DFT results

| Crystal | Method | Remark | log₁₀ of the desorption rate coefficient in s⁻¹ at 200 °C | log₁₀ of the desorption rate coefficient in s⁻¹ at 300 °C | log₁₀ of the desorption rate coefficient in s⁻¹ at 400 °C |
|---|---|---|---|---|---|
| Mo(111) with adsorbed AlF | detailed balance with unit sticking on RPBE//rev-vdW-DF2 | the same calculation in rev-vdW-DF2 missed its lab check on binding energies | -12.0 | -7.1 | -3.7 |